Calculated properties

Within r²SCAN on HSE06 geometries, a vacancy of O next to a vacancy of Zr in monoclinic ZrO2 [P21/c] (charge -3, spin 1/2, on the O site with 3 Zr at a mean 2.09 Å, about C1 symmetry, nucleus: O with 4 Zr at 2.11 to 2.30 Å, 2.11 Å from the atom with the most spin) is found to have a ¹⁷O quadrupolar coupling constant C$_Q$ of -0.89 MHz and a N↑ − N↓ in the atom's Voronoi cell of 0.013 electrons.
The reaction C3H9OSi* + H2 → C3H10OSi + H* at a full inhibitor layer of (dimethylamino)trimethylsilane (bound by SiMe3(NMe2) + H* → SiC3H9* + C2H7N; 2.8 per nm²) on Cu$_2$O(100) with 5.6 bridging OH/nm² (model of native copper oxide) (1.43 nm² cell, gas at 10 Pa) was studied in transition-state theory on rev-vdW-DF2//r²SCAN+rVV10 (remark: r2SCAN+rVV10 missed its lab check on layers' densities and losses; a higher saddle may lie on the way), where its log10 of the reverse rate constant in s⁻¹ at 250 °C equals 11.3 and its lg of the reactive collision probability at the surface at 250 °C equals -10.9.
Within r²SCAN, a free-standing wire, 0.46 nm across and running along [100], of MoSi$_2$ [I4/mmm, tetragonal] (4 atoms per repeat, as Mo2Si2) (remark: magnetic here, unlike the bulk, perhaps spuriously; functionals differ widely on its moments; another spin state competes) is found to have a largest local magnetic moment on any atom of 0.56 Bohr magnetons, a lowest signed atom-resolved magnetic moment (positive along the largest moment) of 0.04 Bohr magnetons and a net magnetic moment per 4-atom cell (sum of atomic moments) of 1.20 Bohr magnetons.
An O atom (bonded to 2 In and 2 Ga; 3.92 Å from the defect) at an O vacancy (charge 0; the missing O was bonded to 1 In, 1 Ga and 1 Zn; nearest metals Zn at 1.5 Å, Ga at 1.6 Å, In at 2.5 Å, Ga at 3.1 Å and Ga at 3.1 Å) in amorphous oxide with a metal composition of In:Ga:Zn = 1:3:2 was studied in r²SCAN (remark: not checked against measurements; a learned potential made the glass; with the core hole its sign may differ), where its initial-state O 1s core-level binding energy shift relative to the O average in the defect-free film equals 0.40 eV and its initial-state oxygen 1s core-electron binding energy minus that of the same atom without the defect equals -0.02 eV.
Within GGA-PBEsol, a single Ru adatom at an A step (with a square microfacet), with In in every third site of its edge, of Ru(0001) (remark: the same calculation in r2SCAN+rVV10 missed its lab check on metal adatoms; the added element's arrangement is assumed; one such structure, met by chance) is found to have an adsorption energy relative to the gas-phase atom after incorporation into or restructuring of the surface of -7.687 eV.
Within ωB97M-V//ωB97X-D3(BJ), e + InF(OH) → OH + InF+ + 2e (dissociative ionization, gas phase) (remark: not checked against measurements) is found to have a thermochemical threshold at 0 K of 11.49 eV.
Within PBEsol ΔSCF on r²SCAN+rVV10 geometries, a surface Zn atom (bonded to 3 O, and to O of the adsorbate; 1.6 Å below the adsorbate-free surface's top heavy atom) beside intact adsorbed MeOH on bare amorphous InGaZnO4 (coverage 0.86 per nm²) (remark: its lab check passed, but had no case like this; one small patch, and a learned potential made the glass) is found to have a ΔE$_B$(Zn 2p3/2) relative to the substrate line of 0.35 eV.
Sc/Ta co-substituted Pca2₁ HfO$_2$ (Sc on 12.5% of cation sites, Ta on 12.5% of cation sites) (stress-free, one quasi-random Hf24Sc4Ta4O64 cell, uniform polarization reversal with oxygen crossing the cation planes, through Pbcm) was studied in HSE06 on r²SCAN+rVV10 geometries, where its calculated electronic band gap (at the transition state) equals 5.1 eV.
Within ωB97X-D3(BJ), gaseous SbPhCl2 (name: dichloro(phenyl)antimony) is found to have a zero-point energy of 2.554 eV.
the aqueous cleavage of the B-O bond of B(OH)2-OSi(OH)3 (a cluster model of borosilicate glass) by HF with HCl (3 further explicit waters, etchant at 1 mol/L, its parts already together, associative path) was studied in ωB97M-V/SMD//B3LYP-D4 (remark: this method missed its lab check), where its product complex (PC) electronic energy relative to infinitely separated reactants equals -60.5 kJ/mol.
The reaction O-H* + Ru(dmbd)(CO)3 → O-Ru(CO)3(dmbd·H)* (Ru(dmbd)(CO)3 = tricarbonyl(2,3-dimethylbutadiene)ruthenium) at a full inhibitor layer of acetic acid (bound by AcOH + OH* → C2H3O2* + H2O; 3.4 per nm²) on non-crystalline SiO$_2$ with 4.1 surface OH groups per square nanometer (1.45 nm² cell) was studied in optB88-vdW//r²SCAN+rVV10 (remark: not checked against measurements; one patch of a glass that a learned potential made; the slab has a lower form), where its E$_{TS}$ relative to the separated reactants equals 1.80 eV, its activation energy from the adsorbed state equals 2.77 eV and its ΔE$_{rxn}$ (separated reactants → adsorbed products) equals 0.00 eV.
Within ωB97M-V//ωB97X-D3(BJ), dissociative electron attachment to gas-phase SO$_2$(OH) yielding O⁻ and SO(OH) (remark: not checked against measurements) is found to have a thermochemical threshold at 0 K of 2.24 eV.
Within r²SCAN+rVV10 on r²SCAN geometries, cleavage through a sheet of Sn on Au sites in the (111) plane of Au [Fm-3m] (3.39 Sn per nm² or 1 per 4 primitive cells of the plane, neutral cell, cut between atomic planes 2.38 Å apart) (remark: the same calculation in r2SCAN missed its lab check) is found to have a change in relaxed work of separation per Sn atom (bulk-to-surface segregation energy, negative if embrittling) of -0.80 eV and a relative change in relaxed work of separation with respect to the pure crystal of -17.8 %.
Titanium substituting for hafnium in monoclinic HfO$_2$ (net spin 1 μB at charge -1 and 2 μB at charge -2) was studied in HISS (remark: the host also self-traps holes; such values missed their lab check), where its photoluminescence linewidth at 0 K for recombination of a valence-band hole with the defect in charge state -2 equals 0.60 eV.
Within r²SCAN+rVV10//rev-vdW-DF2, scission of surface-bound SiCl(CH3)2 into surface-bound SiClCH3 and CH3 on Cu(111) (remark: not checked against measurements) is found to have a reaction energy with each species adsorbed separately of 0.76 eV.
a freestanding rutile-type SnO$_2$ (P42/mnm) nanosheet with (100) faces and a thickness of 6 cation layers (2×1 cell, with 2 HCl taken up on each face per 30 Å² cell) was studied in one-shot HSE06 on r²SCAN+rVV10 orbitals and geometries (remark: not checked against measurements; sensitive to the arrangement of H; the k-mesh can miss a band edge), where its two-surface average ionization energy (IE) equals 8.00 eV.
Within HSE06 on r²SCAN geometries, an O atom (bonded to 3 In and 1 Zn; 3.07 Å from the defect) at an O vacancy holding one H (charge -1; as H on metal; the missing O was bonded to 3 In and 1 Ga; nearest metals In at 1.6 Å, In at 1.7 Å, In at 2.5 Å, In at 3.3 Å and In at 3.4 Å) in amorphous oxide with a metal composition of In:Ga:Zn = 4:1:1 (remark: such values missed their lab check; a learned potential made the glass; it may ionize in a larger cell; metals trap two of the electrons, and in HSE06 such forms are almost never as stable as charge +1) is found to have a NQCC C_Q for ¹⁷O of 3.81 MHz.
Ge on Al's site next to interstitial H in wurtzite AlN [P63mc] (in its lowest form at each charge) was studied in r²SCAN (remark: the pair may not be bound; not checked against measurements), where its lowest of the three principal elastic dipole components, charge -2, Fermi level pinned to the VBM (positive = lattice dilation) equals 11.6 eV, its P$_2$ (principal elastic dipole components ordered P$_1$ ≤ P$_2$ ≤ P$_3$, positive = expansive), q = -2, E$_F$ = E$_{VBM}$ equals 20.0 eV and its highest elastic dipole principal value for the defect with charge -2, Fermi level at the top of the valence band (expansion positive) equals 23.9 eV.
isolated Co atom on defective free-standing ML 1T-ZrS$_2$ (one V_S, upper S sublayer) (where it lands from above, in a periodic sheet of 47 atoms) was studied in HSE06+rVV10 on r²SCAN+rVV10 geometries (remark: the spin state depends on the k-mesh), where its ε$_{HOMO}$ relative to E$_{vac}$ on the atom's side equals -5.19 eV and its lowest unoccupied eigenvalue aligned to the electrostatic vacuum potential on the atom's side equals -4.91 eV.
Within HSE06, Mg on Si's site next to interstitial H in 4H-SiC [P63mc] (4H polytype, charge 0, spin 1/2, on the quasi-cubic site of Si, about C1 symmetry, nucleus: Si with 4 C at 1.86 to 1.91 Å, 1.87 Å from the atom with the most spin) is found to have a N↑ − N↓ in the atom's Voronoi cell of 0.003 electrons, a net s-electron spin within the atom's projector augmented-wave sphere of -0.003 electrons, an atomic p spin population ρ$_p$ (PAW sphere) of -0.007 electrons and a d-projected spin magnetization within the atom's PAW sphere of 0.010 electrons.
Within HSE06, titanium at an interstitial site in BN [F$\bar{4}$3m, cubic] (remark: a lower state may be missing; not converged with the cell's size; less sure for a partly filled d or f shell; a charge may not be stable; the host's gap may be too narrow; this method missed its lab check) is found to have a (+1/0) donor level above the valence band of 3.14 eV and a (+1/0) donor level below the conduction band of 2.65 eV.
Within rev-vdW-DF2, CH$_3$CH on Mo(321) (remark: this method missed its lab check) is found to have a formation energy relative to CH$_4$(g) and H$_2$(g) of 0.89 eV.
Chlorine at an interstitial site in bromellite (BeO) was studied in DD-RSH-CAM (remark: a lower state may be missing; the guest may have taken a host atom's site; the host's gap may be too wide; this method missed its lab check), where its (+1/-1) transition level above the valence band equals 6.27 eV and its (+1/-1) transition level below the conduction band equals 5.40 eV.
An O atom (neighbours Ga at 1.85 Å (which has 4 O), Zn at 1.92 Å (4 O), Zn at 2.15 Å (4 O), Zn at 2.19 Å (4 O); 3.6 Å from the defect) at an O vacancy holding one H (charge -1; as H on metal; the missing O was bonded to 1 In, 1 Ga and 1 Zn; nearest metals Ga at 1.8 Å, Zn at 2.0 Å, In at 2.5 Å, Zn at 3.0 Å and Zn at 3.3 Å) in amorphous In-Ga-Zn oxide (In:Ga:Zn = 2:1:2) was studied in r²SCAN (remark: such values missed their lab check; a learned potential made the glass; it may ionize in a larger cell; metals trap two of the electrons, and in HSE06 such forms are almost never as stable as charge +1; includes a lasting rearrangement of the glass), where its NQCC C_Q for ¹⁷O equals -3.27 MHz and its asymmetry parameter η of the electric field gradient tensor equals 0.28.